DFT results

Q: What does r2SCAN give for LaYMn2Ru2P4 (C222)?
A: The mean bond length at the Y site for 22-fold coordination is 3.351 angstrom.